DFT results

formula  symmetry  case  observed  theory  result
CrVO4  I41md  -  -  GGA-PBE  mass per unit volume 4.67 g/cm³; energy of cohesion 5.81 eV atom⁻¹; electronic density of states at the Fermi level N(EF) 0.20 per eV per atom
Sr4Cd3Si5  P-6m2  -  -  r²SCAN  mass per unit volume 4.41 g/cm³; E_hull (compound itself excluded from the hull) 47 meV per atom; energy of cohesion 3.20 eV atom⁻¹; electronic density of states at the Fermi level N(EF) 0.23 per eV per atom
CsTaBr6  F-43m  -  -  r²SCAN+rVV10  atomic volume 37.0 Å³ per atom
Zn(OH)2  Pmn21  -  -  r²SCAN+rVV10  net magnetization 0.00 μB per atom
BaCuB2O5  C2  -  -  HSE  computed band-gap energy 3.88 eV
CoRh8  I4/mmm  -  -  r²SCAN  atomic volume 13.5 Å³ per atom
tetragonal BaO2  I4/mmm  no spin  BaO2 (tetragonal, I4/mmm): density 5.43 g/cm³  r²SCAN  mass per unit volume 5.65 g/cm³; energy of cohesion 4.66 eV atom⁻¹
SrCo5P3  Cmcm  -  -  r²SCAN  mass per unit volume 6.70 g/cm³; E_hull (compound itself excluded from the hull) 26 meV per atom; energy of cohesion 4.55 eV atom⁻¹